Calculated properties

Formula  Symmetry  System  Functional  Remark  Result
Cu1 Pt1 Zr4  #123  neutral Pt-on-Zr antisite (14-fold site), 24-atom simulation cell  PBEsol  -  density of states within about 0.4 eV of the Fermi level 0.864 states/eV per atom
Ag1 Ga1 La1 Sc1  #216  neutral Sc-on-La antisite, 32-atom simulation cell  HSE12  -  density of states within about 0.4 eV of the Fermi level 0.500 states/eV per atom
Mo1 Ta2 W2  #166  vanadium replacing W, on 1 of 14 sublattice sites  r²SCAN+SOC  -  density of states within about 0.4 eV of the Fermi level 0.622 states/eV per atom
Si3 Y5  #193  Li replacing Si, on 1 of 12 sublattice sites  HSE06  -  density of states within about 0.4 eV of the Fermi level 0.533 states/eV per atom
Al1 In1 Mg6 Sr1  #99  -  WC  -  density of states within about 0.4 eV of the Fermi level 0.414 states/eV per atom; energy of mixing from SrMg6Al2 and SrMg6In2 in the P4/mmm structure -0.961 meV/atom
ordered PtS<sub>0.5</sub>Se<sub>0.75</sub>Te<sub>0.75</sub>  #6  -  r²SCAN+D3(BJ)  -  density of states within about 0.4 eV of the Fermi level 0.262 states/eV per atom
Cu1 Sb1 Te1  #198  I replacing Te, on 1 of 8 sublattice sites  LDA  -  density of states within about 0.4 eV of the Fermi level 0.532 states/eV per atom
Cr1 Ir5 Mo2  #38  neutral Cr-on-Mo antisite (next to 2 Cr, 8 Ir and 2 Mo), 32-atom simulation cell  HSE06  -  density of states within about 0.4 eV of the Fermi level 0.491 states/eV per atom
Hf2Ge  I4/mcm  Au substituting for Ge, 1 in 8  HSE06  -  density of states within about 0.4 eV of the Fermi level 0.452 states/eV per atom
ordered SnS<sub>1.75</sub>Te<sub>0.25</sub>  #6  -  r²SCAN+D3(BJ)  -  density of states within about 0.4 eV of the Fermi level 0.085 states/eV per atom
Ag2 In3 La3 Rh1  #157  neutral missing La atom, 27-atom simulation cell  HSE06  -  density of states within about 0.4 eV of the Fermi level 0.683 states/eV per atom
Cu2Te  C2/m  neutral Cu vacancy (9-fold site), 24-atom cell  r²SCAN+D3(BJ)  -  density of states within about 0.4 eV of the Fermi level 0.241 states/eV per atom
1T-HfTe2  P-3m1  -  r²SCAN+rVV10  -  density of states within about 0.4 eV of the Fermi level 0.198 states/eV per atom
Au1 Ir2 Te4  #227  neutral missing Te atom, 56-atom simulation cell  HSEsol  -  density of states within about 0.4 eV of the Fermi level 0.296 states/eV per atom
As3 La8 Pt1 Te4  #166  neutral Te self-interstitial, 32-atom simulation cell  SCAN  -  density of states within about 0.4 eV of the Fermi level 0.498 states/eV per atom
Cu3Nb2O8  P-1  V substituting for Nb, 1 in 4  HSE06  not the ground state  density of states within about 0.4 eV of the Fermi level 0.000 states/eV per atom; net spin moment of the cell 6 μB; largest spin moment on one atom 0.755 μB
Ir8 Y3 Zr1  #8  Sc replacing Y (next to 12 Ir, 1 Y and 3 Zr), on 1 of 9 sublattice sites  HSE06  -  density of states within about 0.4 eV of the Fermi level 0.508 states/eV per atom
Si4CGe3  Pmm2  -  GFN1-xTB (tight binding)  -  density of states within about 0.4 eV of the Fermi level 0.087 states/eV per atom
ordered Hf<sub>1.5</sub>Ti<sub>1.5</sub>WSi<sub>4</sub>  #6  -  HSE06  -  density of states within about 0.4 eV of the Fermi level 0.383 states/eV per atom
HfTi3As2P2  P3m1  C substituting for P (next to 6 Ti), 1 in 8  r²SCAN-L  -  density of states within about 0.4 eV of the Fermi level 0.427 states/eV per atom
ordered Ba<sub>0.5</sub>Ca<sub>0.5</sub>Mg<sub>0.5</sub>Zn<sub>0.5</sub>  #216  neutral missing Mg atom, 32-atom simulation cell  r²SCAN+SOC  -  density of states within about 0.4 eV of the Fermi level 0.843 states/eV per atom
Ag2 Al7 Y3  #166  -  LDA  -  density of states within about 0.4 eV of the Fermi level 0.378 states/eV per atom
ordered InTe<sub>0.5</sub>Se<sub>0.5</sub>  #166  neutral missing In atom, 28-atom simulation cell  SCAN+rVV10  -  density of states within about 0.4 eV of the Fermi level 0.395 states/eV per atom
Ge1 Sc4 Te3  #65  I replacing Te (site 2 of 2), on 1 of 12 sublattice sites  HSE06  -  density of states within about 0.4 eV of the Fermi level 0.400 states/eV per atom
Zr5Mo  P4/mmm  Ta substituting for Zr (next to 4 Mo and 9 Zr), 1 in 20  SG4  -  density of states within about 0.4 eV of the Fermi level 1.478 states/eV per atom
ordered CaHf<sub>0.5</sub>Zr<sub>0.5</sub>Sb<sub>2</sub>  #10  -  vdW-DF-cx  -  density of states within about 0.4 eV of the Fermi level 0.276 states/eV per atom
Nb1 S8 Ta2 W1  #156  P replacing S (site 4 of 8), on 1 of 32 sublattice sites  r²SCAN+SOC  doubtful: the cells may differ in a second way, such as a distortion that only some of them made, so their differences needn't come from the stated change  density of states within about 0.4 eV of the Fermi level 0.464 states/eV per atom
Co1 Cu1 P1  #129  -  vdW-DF2  -  density of states within about 0.4 eV of the Fermi level 0.558 states/eV per atom
ordered Hf<sub>0.5</sub>Ti<sub>3.5</sub>CN  #25  neutral N-on-C antisite (site 1 of 2), 36-atom simulation cell  PBEsol  -  density of states within about 0.4 eV of the Fermi level 0.569 states/eV per atom
As1 Mn1 O1 Sc1  #129  neutral missing O atom, 32-atom simulation cell  r²SCAN  -  density of states within about 0.4 eV of the Fermi level 0.472 states/eV per atom; spin polarisation near the Fermi level 2.30 %; largest spin moment on one atom 3.644 μB
Co4 Nb5 Ti1 W2  #139  -  PBEsol  -  density of states within about 0.4 eV of the Fermi level 1.109 states/eV per atom; spin polarisation near the Fermi level 1.06 %; largest spin moment on one atom 0.334 μB; energy of mixing from Ti3WCo2 and Nb3WCo2 in the P4/mmm structure -12.30 meV/atom
CrMn2AuN  P2  Ag substituting for Au, 1 in 6  r²SCAN  -  density of states within about 0.4 eV of the Fermi level 0.386 states/eV per atom; spin polarisation near the Fermi level 1.62 %; net spin moment of the cell 0.162 μB; largest spin moment on one atom 3.583 μB